Calculated properties

compound	system	theory	remark	initial-state O 1s binding-energy shift (relative to its element's mean in the defect-free film) [eV]	initial-state O 1s binding-energy shift (relative to the same atom without the defect) [eV]
reduced-density amorphous InGaZnO₄ (ρ = 5.24 g cm⁻³)	O atom (bonded to 1 In, 1 Ga and 1 Zn; 3.97 Å from the defect) at an O vacancy (charge +2; the missing O was bonded to 1 In, 1 Ga and 1 Zn; nearest metals In at 2.2 Å, Zn at 2.7 Å, Ga at 2.8 Å, Zn at 3.0 Å and Zn at 3.2 Å)	r²SCAN	not checked against measurements; a learned potential made the glass; without the cell's charged background, about 0.2 eV higher per unit of positive charge; with the core hole its sign may differ	-0.08	0.03